Simulation summary

When Ge on Al's site next to Zr on Al's site in wurtzite AlN (space group P63mc) (charge -1, spin 1/2, about Cs symmetry, nucleus: Al with 4 N at 1.85 to 1.90 Å, 3.34 Å from the atom with the most spin, mean of 2 alike) is calculated with DD-PBE0 on HSE06 geometries (remark: the isotropic part lacks core polarization), the isotropic component of the aluminum-27 hyperfine interaction is 22.2 MHz and the axial part b of the aluminum-27 hyperfine interaction (A∥ = A_iso + 2b) is 1.37 MHz. We ran r²SCAN on HSE06 geometries on Ga incorporated on the Al sublattice next to Cu in an interstitial position in corundum (alumina) (charge +2, spin 1/2, about C1 symmetry, nucleus: Al with 6 O at 1.81 to 2.00 Å and 1 Cu at 2.24 Å, 2.24 Å from the atom with the most spin) (remark: the isotropic part lacks core polarization) and found that its isotropic component of the aluminum-27 hyperfine interaction is -5.82 MHz and its axial part b of the aluminum-27 hyperfine interaction (A∥ = A_iso + 2b) is 0.83 MHz.